First-principles data

non-crystalline Ge0.18Sb0.19Te0.18Se0.45
functional: r2SCAN+rVV10
remark: a learned potential made the glass; this method failed its lab check; its conductivities tend to be low
thermal conductivity (Allen-Feldman, 100 K): 0.128 W/(m·K)
thermal conductivity (Allen-Feldman, 150 K): 0.134 W/(m·K)
thermal conductivity (Allen-Feldman, 200 K): 0.137 W/(m·K)
thermal conductivity (Allen-Feldman, 250 K): 0.138 W/(m·K)
thermal conductivity (Allen-Feldman, 400 K): 0.139 W/(m·K)
thermal conductivity (Allen-Feldman, 500 K): 0.140 W/(m·K)